First-principles data

orthorhombic RuTaSi (space group Pnma) by DFT (PBEsol) => formation energy -0.70 eV/atom
Ni4CoAl5 (space group P4/mmm) by r2SCAN meta-GGA => volume 11.6 Å³/atom
hexagonal Sn2CoMn (space group P6/mmm), up-up-down spin configuration by DFT-LDA (remark: doubtful) => energy relative to the parallel start 95.58 meV per Mn atom
cubic MgCo2Si (space group Fm-3m) by DFT-LDA => elastic constant C44 118.9 GPa, Poisson's ratio (Hill average) 0.279, longitudinal speed of sound in a polycrystal 7.167 km/s, transverse speed of sound in a polycrystal 3.969 km/s, elastic Debye temperature 594.8 K
trigonal WMo2Si3C6 (space group P3m1) by r2SCAN meta-GGA => volume 11.5 Å³/atom
cubic double perovskite NbAlSr2O6 by r²SCANh => calculated band gap 4.34 eV
orthorhombic AuCr2N (space group Pmmn) by PBEsol+DMFT (remark: not the ground state) => largest lasting moment of a d shell in the paramagnet 0.979 μB, largest instantaneous moment of a d shell 2.319 μB, mass enhancement of the quasiparticles 1.881
Ti2PtPdGa2 (space group P-6m2) by r2SCAN meta-GGA => density of states within about 0.2 eV of the Fermi level 0.590 states/eV per atom